Ta(NtBu)(NEt2)3 adsorbed on amorphous Al2O3 with 7.2 OH per nm², coverage 0.45 per nm², reacted: TaC16H41N4 (with H2 from the surface, on O); rev-vdW-DF2//r²SCAN+rVV10 (remark: not checked against measurements; one small patch, and a learned potential made the glass; the surface is metastable, as it has a lower form; other products may be lower); reactive adsorption energy relative to the gas-phase molecule (negative = exothermic): -1.81 eV
Ni3La2 (space group Cmce, no. 64), r2SCAN-relaxed structure, a < c < b; r2SCAN; average carrier speed at the Fermi level: 2.83 ×10⁵ m/s
the reaction CH2C(C)CH2* → CH2C(C)CH* + H* on Al-terminated RuAl(100) precovered with 1.9 tmm per nm², 1.07 nm² cell, tmm: trimethylenemethane; rev-vdW-DF2; stretched C-H bond length in the TS geometry (bond breaking): 1.59 Å; modulus of the imaginary harmonic frequency of the transition structure on a rigid slab: 1021 1/cm; transition-state net Bader charge of the adsorbate: -2.91 e; ZPVE correction to the forward barrier height: -0.19 eV
clean Si-Co-Si trilayer-terminated CoSi2(111), C atom (bonded to N and 3 C; C-N 1.49 Å, C-C 1.53 Å) of intact adsorbed SiH2(NHtBu)2, θ = 0.91 nm⁻²; r²SCAN on r²SCAN+rVV10 geometries (remark: at best metastable, as a reacted form is lower; the hole is probably overscreened in this small cell); C Bader charge (core-hole state, incl. hole charge): -0.68 e; core-hole-induced increase in the adsorbate's Bader electron count (overestimates CT): 0.32
gaseous Ga(C2H4)(C2H5)2; ωB97M-V//ωB97X-D3(BJ); 2S+1 (ground state): 2
Zr dopant on the Hf site at the 180° (100) domain wall in orthorhombic Pca2_1 HfO2, defect of charge 0 at (0, 0, 0) in paraelectric parent coordinates, one per 51 Å² of wall, tetragonal pattern unreversed, polar layers unshifted; LDA on r²SCAN+rVV10 geometries (remark: not checked against measurements; the fixed cell favours places midway through a step); domain-wall binding energy of the defect (positive = bound): 0.007 eV
CH3N adsorbed on Si-terminated HfSi(210) (axes b < c < a); rev-vdW-DF2 (remark: this method missed its lab check); formation energy relative to CH4(g), NH3(g) and H2(g): -0.26 eV
interstitial O in amorphous Ga2O3, at a site where it rests at charge 0 as a peroxide ion, with O bonded to Ga at 2.14 Å, Ga at 2.16 Å, and O bonded to Ga at 1.84 Å; HSE06 (relaxed in HSE06) (remark: a learned potential made the glass; not checked against measurements, and a related check on crystals missed; one site in one model); charge-state transition level (0/−) under the CBM: 1.23 eV; charge-state transition level (−/2−) under the CBM: 2.22 eV; charge-state transition level (0/2−) referenced to the VBM: 1.92 eV; charge-state transition level (0/−) referenced to the VBM: 2.41 eV; charge-state transition level (−/2−) referenced to the VBM: 1.42 eV